Simulation summary

* YB2C (Pbam), N substituting for B (next to 1 B and 2 C), 1 in 16: HSE06 density of states within about 0.4 eV of the Fermi level 0.179 states/eV per atom
* FeCo<sub>3</sub>Ni (R3m, #160), point defect Ru<sub>Fe</sub>, 1 out of 7: r2SCAN substitution energy 0.55 eV
* TiAl3-type Pd<sub>3</sub>In, vanadium atom occupying an In lattice site, 1 out of 8: PBEsol density of states within about 0.4 eV of the Fermi level 0.630 states/eV per atom, spin polarisation near the Fermi level 7.81 %, largest spin moment on one atom 0.929 μB
* MgPdGa (I4mm, #107), neutral point defect Pd<sub>Ga</sub>, 27-atom supercell, referenced to the pure elements: vdW-DF-C09 (remark: doubtful: it includes the strain energy of another functional's geometry) defect formation energy -0.24 eV
* ordered Ba<sub>0.75</sub>Sr<sub>0.25</sub>Au (Im-3m, #229), neutral point defect Sr<sub>Ba</sub>, supercell size: 32 atoms: OFR2 density of states within about 0.4 eV of the Fermi level 0.744 states/eV per atom
* CuIn2PSe2 (I-4m2): r2SCAN lattice constant a 4.147 Å, lattice constant c 17.43 Å
* PtPdCuSn (I-4m2, #119), point defect Au<sub>Pt</sub>, 1 out of 8: PBEsol density of states within about 0.4 eV of the Fermi level 0.371 states/eV per atom
* BrN<sub>3</sub>Pb(010) (No. 62), 6.3 Å thick film: WC electron affinity 3.70 eV
* α′-Ag3In (Pm-3m), Cr substituting for Ag, 1 in 24: HSE06 (remark: doubtful) density of states within about 0.4 eV of the Fermi level 0.288 states/eV per atom, net spin moment of the cell 4.274 μB
* La<sub>3</sub>Zn<sub>2</sub>Al (P4/mmm, #123): PBEsol elastic constant C33 70.65 GPa, elastic constant C44 38.75 GPa, Poisson's ratio (Hill average) 0.285, longitudinal speed of sound in a polycrystal 3.734 km/s, transverse speed of sound in a polycrystal 2.046 km/s, elastic Debye temperature 230.8 K
* ZrMn<sub>4</sub>In (F-43m, #216), point defect Hf<sub>Zr</sub>, 1 out of 4: r2SCAN+rVV10 density of states within about 0.4 eV of the Fermi level 0.586 states/eV per atom, spin polarisation near the Fermi level -3.35 %, net spin moment of the cell 52.32 μB, largest spin moment on one atom 3.676 μB
* Ba3Sr3Ta2N6 (Pm): PBEsol energy of formation -0.94 eV/atom